{"compound": "Y2MoO7", "space_group": "P21212", "method": "r2SCAN+rVV10", "net moment [μB/atom]": 0.00}
{"compound": "Fe4GeP3", "space_group": "Pm", "method": "DFT-r2SCAN", "net moment [μB/atom]": 0.00}
{"compound": "FeAlRh2O6", "space_group": "R3", "method": "r2SCAN+U", "gain of a spin spiral over the lowest collinear order [meV per magnetic atom]": 0.0, "share of a twist's cost that competing couplings take away [%]": 15, "angle from collinear of the spiral's nearest spins that turn [°]": 0.00, "twist of the spin spiral [° per nm]": 0}
{"compound": "Rb3AsTeS3", "space_group": "Pnma", "system": "(011) surface", "method": "DFT-r2SCAN", "surface energy [J/m2]": 0.18}
{"compound": "NiGa", "space_group": "P213", "system": "(110) facet, spin-unpolarized", "method": "DFT-r2SCAN", "work function [eV]": 4.78}
{"compound": "YNi2Au3", "space_group": "P-3m1", "method": "DFT-r2SCAN", "remark": "the magnetic order is undecided", "net moment [μB/atom]": 0.00}
{"compound": "BiCu4O3", "space_group": "P-1", "method": "r2SCAN+rVV10", "largest atomic moment [μB]": 0.60, "magnetisation [T]": 0.00, "size of the spin polarisation at Fermi level [%]": 0.00, "lead of parallel spins over the best other order [meV per magnetic atom]": -19}
{"compound": "Co2Zr2TaN5", "space_group": "C2/m", "method": "DFT-r2SCAN", "largest atomic moment [μB]": 1.91, "magnetisation [T]": 0.00, "lead of parallel spins over the best other order [meV per magnetic atom]": -70}